Simulation summary

r²SCAN gives Mg3Pt4Ga (I4/mmm) a formation energy of -0.88 eV/atom.
r2SCAN+U+rVV10 predicts that LiTi2Cl6 (C2/m) has a formation energy of -1.95 eV/atom.
r²SCAN gives CaMg2SbN (P4/mmm) a formation energy of -0.91 eV/atom.
r²SCAN predicts that K3Ti2TaO8 (P-3m1) has a formation energy of -2.87 eV/atom.
r2SCAN+rVV10 gives K2ScInI6 (R3) a formation energy of -1.31 eV/atom.
r²SCAN predicts that Sc2MgIn3 (Cmmm) has a formation energy of -0.44 eV/atom.
r²SCAN gives RbNaSnF6 (P-31c) a formation energy of -2.95 eV/atom.
r²SCAN gives CoIr3 (P63/mmc) a formation energy of 0.05 eV/atom.
r2SCAN+rVV10 gives C24H30N4O6P2 (P-1) a formation energy of -0.34 eV/atom.
r²SCAN predicts that V12MoRu3 (P4/mmm) has a formation energy of -0.28 eV/atom.
r²SCAN gives Hf4Co3Cu (Pmm2) a formation energy of -0.26 eV/atom.
r2SCAN+rVV10 gives C7H7AgO3S (P2_1/c) a formation energy of -0.30 eV/atom.
r²SCAN gives EuYGe2O7 (C2) a formation energy of -2.66 eV/atom.
r2SCAN+U predicts that Rb2U3MoO12 (C2/m) has a formation energy of -2.84 eV/atom.
r²SCAN gives Li4SnSe4 (Pnma) a formation energy of -1.12 eV/atom.
r²SCAN gives Mn2In9 (P2_1/c) a formation energy of 0.01 eV/atom.
r2SCAN+rVV10 gives Cs2PtI6 (Fm-3m) a formation energy of -0.97 eV/atom.
r²SCAN predicts that Ti4Fe (I4/mmm) has a formation energy of -0.03 eV/atom.
r2SCAN+rVV10 gives CsRbP3 (Fmmm) a formation energy of -0.59 eV/atom.
r2SCAN+U predicts that Rb2UBr6 (P2_1/c) has a formation energy of -1.86 eV/atom.
r²SCAN gives Mg3In4Sn2 (C2/c) a formation energy of -0.04 eV/atom.
r²SCAN predicts that Mg2Ag4Zn (Cmmm) has a formation energy of -0.05 eV/atom.
r²SCAN gives La2ScSn (P4/mmm) a formation energy of -0.47 eV/atom.
r2SCAN+U predicts that NaLa2CoO6 (P21/c) has a formation energy of -2.47 eV/atom.